| Crystal | Space group | Functional | Theoretical density [g/cc] | Energy above the convex hull of competing phases [meV atom⁻¹] | E_coh [eV atom⁻¹] |
|---|---|---|---|---|---|
| MgSn2O5 | Cmcm | r2SCAN meta-GGA | 5.46 | 57 | 4.90 |